First-principles data

| Formula | Symmetry | Functional | Remark | Formation enthalpy [eV per atom] |
|---|---|---|---|---|
| WReS<sub>2</sub>Te<sub>2</sub> | Pm | PET-MAD-S 1.6 (machine-learned potential) | doubtful: it includes the strain energy of another functional's geometry | -0.4 |